Computed values

r²SCAN+D4 run on CuHS in #129 finished: net spin moment = 0.0 μB/atom
r²SCAN+rVV10 run on CsBa₂SnS₄Cl in #14 finished: net spin moment = 0.0 μB/atom
DFT (PBE) run on KRh₂In₄ in #123 finished: net spin moment = 0.0 μB/atom
r²SCAN+rVV10 run on CaSnAsBr₃ in #160 finished: net spin moment = 0.0 μB/atom
DFT (r2SCAN) run on Be₄PbAs₃ in #123 finished: net spin moment = 0.0 μB/atom
DFT (r2SCAN) run on LiNbTeO₅ in #4 finished: net spin moment = 0.0 μB/atom
DFT (r2SCAN) run on YbHF in #189 finished: net spin moment = 0.0 μB/atom
r²SCAN+rVV10 run on Ni₂SbTe₂ in #160 finished: net spin moment = 0.0 μB/atom
DFT (r2SCAN) run on Sc(CN₂)F in #47 finished: net spin moment = 0.0 μB/atom
DFT (r2SCAN) run on rubidium fluoroborate in #216 finished: net spin moment = 0.0 μB/atom
DFT (r2SCAN) run on cubic spinel CuIn₅S₈ finished: net spin moment = 0.0 μB/atom
r²SCAN+rVV10 run on InGeSe in #166 finished: net spin moment = 0.0 μB/atom
DFT (r2SCAN) run on AgAsS in #62 finished: net spin moment = 0.0 μB/atom
DFT (r2SCAN) run on Th₃Ni₃Sb₄ in #220 finished: net spin moment = 0.0 μB/atom
HSE06+D3 run on ZnSe in P4/nmm finished: net spin moment = 0.0 μB/atom
r²SCAN+rVV10 run on CuAuI₂ in #66 finished: net spin moment = 0.0 μB/atom
DFT (r2SCAN) run on Y3Ni in Pnma finished: net spin moment = 0.2 μB/atom
DFT (r2SCAN) run on Na₃Al₂As₃ in #59 finished: net spin moment = 0.0 μB/atom
DFT (r2SCAN) run on PdGa₅ in #140 finished: net spin moment = 0.0 μB/atom
DFT (r2SCAN) run on Cs2RbGaF6 in Fm-3m finished: net spin moment = 0.0 μB/atom
r²SCAN+rVV10 run on Ca₂Pd₈B₂H in #65 finished: net spin moment = 0.0 μB/atom
r²SCAN+rVV10 run on NaTl₂F₃ in #160 finished: net spin moment = 0.0 μB/atom
r²SCAN+rVV10 run on BaSnP₂Se₆ in #4 finished: net spin moment = 0.0 μB/atom
DFT (r2SCAN) run on SnCl₂·H₂O in #62 finished: net spin moment = 0.0 μB/atom
hybrid DFT (HSE06) run on potassium trichloride in #62 finished: net spin moment = 0.0 μB/atom
DFT (r2SCAN) run on CaZn(SeO₃)₂ in #14 finished: net spin moment = 0.0 μB/atom
DFT (r2SCAN) run on ThReBN in #129 (remark: the magnetic order is undecided) finished: net spin moment = 0.1 μB/atom
DFT (r2SCAN) run on CuGaGe2N4 in I-4 finished: net spin moment = 0.0 μB/atom
r²SCAN+rVV10 run on Li3BN2 in C2/m finished: net spin moment = 0.0 μB/atom
DFT (r2SCAN) run on thallous tungstate in #12 finished: net spin moment = 0.0 μB/atom
r²SCAN+rVV10 run on zinc selenate in #62 finished: net spin moment = 0.0 μB/atom
r²SCAN+rVV10 run on TlSeCN in #129 finished: net spin moment = 0.0 μB/atom